First-principles data

RPBE//rev-vdW-DF2 predicts that RhF* → Rh* + F* on Zn-precovered Rh(111) (11.9 Zn/nm²) (slab cell with a surface area of 1.01 nm²) has a barrier height from the adsorbed reactant to the transition state of 0.17 eV and a ΔΔE_TS (covered − clean, each vs. gas phase) of -1.91 eV.
RPBE//rev-vdW-DF2 gives the reaction Ru(PhEt)(chd)* → Ru(PhEt)* + chd* on Ru(0001) precovered with 0.6 PhEt per nm² (1.59 nm² cell, PhEt: ethylbenzene, chd: 1,3-cyclohexadiene) (remark: the barrier may be too high, as the path starts above the reactants' lowest state; further bonds break past the saddle; the reactant is unbound in this method, so this means little) a barrier height from the adsorbed reactant to the transition state of 4.13 eV.